Task: estimate the DFT-PBEsol result for KAuPSe$_3$ (space group C2/m) (ε_[100] = -1.2%, uniaxial).
Answer: volume per atom 26.1 Å³ per atom

Q: What does hybrid DFT (HSE06) give for BaHgAsF (space group P4/nmm) (at 1.5 GPa)?
A: The computed band gap E$_g$ is 0.27 eV.

Task: estimate the MS2 result for In$_3$GaV$_4$O$_{16}$ (space group C2).
Answer: average electron effective mass 2.19 m0

Task: estimate the DD-r2SCANH result for CsCl-type CsBr.
Answer: computed lowest direct bandgap 7.130 eV
In the lab, CsBr (Pm-3m) shows a band gap of 7.3 eV (CsCl type, mostly low-temperature values).

Task: estimate the DFT (LDA) result for Ni$_3$Te$_4$ (space group C2/m).
Answer: average DOS within approximately ±0.2 eV of the Fermi level 0.583 states/eV per atom

Q: What does DFT (r2SCAN) give for Li2PbSnO4 (space group P-6m2)?
A: The mass per unit volume is 5.819 g/cm³, the ⟨d$_{NN}$⟩ is 2.114 Å, the unit-cell parameter a is 3.877 Å, the c is 8.853 Å and the average Li-site bond length (5 nearest neighbors) is 2.235 Å.

Task: estimate the MACE-MPA-0 (machine-learned potential) result for MnRhAu (space group P4/nmm).
Answer: VRH shear modulus G 44.33 GPa, isotropic Young's modulus in the Voigt–Reuss–Hill (VRH) scheme 120.0 GPa, second-order elastic constant C$_{11}$ 194.8 GPa, second-order elastic constant C$_{12}$ 84.95 GPa, second-order elastic constant C$_{13}$ 125.2 GPa and second-order elastic constant C$_{33}$ 167.9 GPa

Task: estimate the hybrid DFT (HSE06) result for Be$_4$FeSn (space group F$\bar{4}$3m).
Answer: computed lowest direct bandgap 0.730 eV

Task: estimate the AM05 result for Ca3V2O8 (space group C2) (remark: doubtful: it includes the strain energy of another functional's geometry).
Answer: enthalpy of formation -2.90 eV/atom
When Ca3V2O8 (R3c) is measured, the formation enthalpy is -3782.5 kJ/mol (298 K).

Task: estimate the DFT (r2SCAN) result for La3Mg4Y (space group P4/mmm).
Answer: bulk modulus B$_0$ 35 GPa

Task: estimate the hybrid DFT (HSE06) result for Mg2C3 (space group Pnnm) (+2% biaxial strain in the (001) plane, other dimensions held).
Answer: computed band gap E$_g$ 2.30 eV

Q: What does MACE-MPA-0 (machine-learned potential) give for V$_8$Mo (space group I4/mmm)?
A: The volume per atom is 13.6 Å³ per atom.

Task: estimate the PET-OMat-S (machine-learned potential) result for In3As2Sb (space group P-3m1) (-1.2% uniaxial strain along [0001]).
Answer: volume per atom 25.4 Å³ per atom

Task: estimate the r2SCAN+D3(BJ) result for C5H8N4O4 (space group Cc) (at 4 GPa).
Answer: harmonic mean of the directional hole effective masses 2.550 m0

Task: estimate the MACE-MPA-0 (machine-learned potential) result for Ca$_2$TaZrO$_6$ (space group R3).
Answer: volume per atom 13.2 Å³ per atom

Task: estimate the hybrid DFT (HSE06) result for Sn$_3$Se$_2$Te$_4$ (space group P$\bar{6}$m2).
Answer: computed band gap E$_g$ 0.00 eV